- amorphous In-Zn mixed oxide with a molar In-to-Zn ratio of 1:1, O atom (neighbours Zn at 1.85 Å (which has 3 O), Zn at 2.01 Å (4 O), Zn at 2.07 Å (4 O), In at 2.09 Å (5 O); 3.67 Å from the defect) at an O vacancy (charge +2; the missing O was bonded to 1 In and 2 Zn; nearest metals Zn at 2.0 Å, In at 2.1 Å, Zn at 2.4 Å, Zn at 3.4 Å and Zn at 3.4 Å): LAK with a full core hole on r²SCAN geometries (remark: such values missed their lab check; a learned potential made the glass; includes a lasting rearrangement of the glass) ΔE_onset (O K-edge XAS, relative to the same atom without the defect) -0.37 eV, O K-edge XANES centroid shift (same atom, with defect minus without) 0.06 eV
- amorphous Ga-Zn mixed oxide with a molar Ga-to-Zn ratio of 2:1, O atom (neighbours Ga at 1.84 Å (which has 4 O), Ga at 1.87 Å (5 O), Zn at 2.08 Å (4 O), Zn at 2.17 Å (5 O); 2.47 Å from the defect) at an O vacancy (charge +2; the missing O was bonded to 3 Ga; nearest metals Ga at 2.4 Å, Ga at 2.5 Å, Ga at 2.6 Å, Ga at 2.8 Å and Zn at 3.0 Å): LAK with a full core hole on r²SCAN geometries (remark: such values missed their lab check; a learned potential made the glass; includes a lasting rearrangement of the glass) ΔE_onset (O K-edge XAS, relative to the same atom without the defect) 0.20 eV, O K-edge XANES centroid shift (same atom, with defect minus without) -0.20 eV